DFT (PBEsol) run on nickel monosilicide (Pnma, no. 62), randomly placed V atoms on Ni sites, defect site fraction 12.0/100 overall, 24% on Ni sites, spin-polarized with FM initial guess (remark: a cell changed shape, which a film might not allow) finished: shortest distance from V to the nearest V = 2.46 Å, shortest distance from V to the nearest Ni = 2.57 Å, shortest distance from V to the nearest Si = 2.31 Å, shortest distance from Ni to the nearest Ni = 2.50 Å, shortest distance from Ni to the nearest Si = 2.22 Å, shortest distance from Si to the nearest Si = 2.40 Å